NaCaMn3Si5O14(OH) (P-1): theory against experiment

Density
- calculated, r2SCAN+U: 3.48 g/cm³
- experiment: 3.46 g/cm³ (marsturite, measured specific gravity, natural sample)
- experiment: 3.465 g/cm³ (marsturite, calculated from X-ray cell)